Calculated properties

Formula; Symmetry; Case; Method; Remark; Result
amorphous form of InGaZnO4; -; "O atom (bonded to 2 Ga and 1 Zn; 2.77 Å from the defect) at interstitial H (charge -1; as H on metal; nearest metals Ga at 1.6 Å, Ga at 2.1 Å, Zn at 3.3 Å, In at 3.3 Å and Ga at 3.3 Å)"; r2SCAN; "not checked against measurements; a learned potential made the glass; usually not the lowest form at this charge; without the cell's charged background, about 0.2 eV higher per unit of positive charge; with the core hole its sign may differ"; "initial-state ΔBE(O 1s) vs. the O mean in the defect-free film -0.25 eV; initial-state O 1s core-level binding energy shift relative to the same atom in the defect-free structure -0.28 eV"
non-crystalline HfO2 with 6.7 surface OH groups per square nanometer; -; "MoCl5 adsorbed on a full inhibitor layer of 3-hexyne (bound by hexyne + H* → C6H11*; 2.5 per nm²), less one molecule per cell,, in-plane cell area 1.19 nm²"; rev-vdW-DF2//r2SCAN+rVV10; "not checked against measurements; one patch of a glass that a learned potential made"; molecular adsorption energy (negative if bound) -1.12 eV
AlN; P63mc; N vacancy at the threading mixed (a+c) dislocation, Burgers vector 1/3⟨11-23⟩, line along [0001], glide plane (1-100), lowest core structure found, one defect per 10.0 Å of line; HSE06 on r2SCAN geometries; not checked against measurements; "core-site defect level (-2/-3) above bulk E_v 3.94 eV; ε(+3/+2) − E_VBM in the bulk 0.79 eV; ε(+2/+1) − E_VBM in the bulk 0.89 eV; ε(+1/0) − E_VBM in the bulk 4.23 eV; ε(0/-1) − E_VBM in the bulk 4.75 eV; ε(-1/-2) − E_VBM in the bulk 5.45 eV"
SiH4 + SiH2 → Si2H6 (insertion, gas phase); -; -; transition-state theory with Eckart tunneling on r2SCAN-D4//ωB97X-D3(BJ); "the same calculation in ωB97M-V missed its lab check on rates; part of the path wasn't followed, so the barrier may be higher; overstated, as the saddle lies below the reactants; may be far slower at low pressure"; "log₁₀[k_∞(100 °C)/(cm³ molec⁻¹ s⁻¹)] -9.3; log₁₀[k_∞(200 °C)/(cm³ molec⁻¹ s⁻¹)] -9.2; log₁₀[k_∞(300 °C)/(cm³ molec⁻¹ s⁻¹)] -9.2; log₁₀[k_∞(400 °C)/(cm³ molec⁻¹ s⁻¹)] -9.2"